Computed values

Compound & Space group & System & Theory & Remark & Effective mass of electrons [m0] & experiment \\
\hline
Fr2NaLiS2 & P-4m2, tetragonal & - & r2SCAN & - & 0.26 & - \\
Ga4AlAs3Sb2 & Imm2, orthorhombic & at 0.5 GPa & r2SCAN & - & 0.05 & - \\
C2H8IN & C2/m, monoclinic & at 3 GPa & GLLB-SC & - & 0.77 & - \\
calcite-type InBO3 & - & - & PBEsol & - & 0.43 & - \\
ZnS & P3m1, trigonal & +2% (10-10) biaxial strain, out-of-plane dimension fixed & PBEsol & - & 0.16 & unstrained ZnS (hexagonal (C6v)): electron mass = 0.28 m_e (single crystal) \\
naphthalene (C10H8) & - & at 1.5 GPa & TASK & - & 3.32 & - \\
ordered Zr0.75Ti0.25S2 & P-43m, cubic & - & HSE06 & - & 0.86 & - \\
C18H4I4N4S4 & P-1, triclinic & at 4 GPa & LDA & doubtful & 0.77 & - \\